With r2SCAN, we obtain for MnZn13 in C2/m, monoclinic a density of electronic states at εF of 0.21 per eV per atom.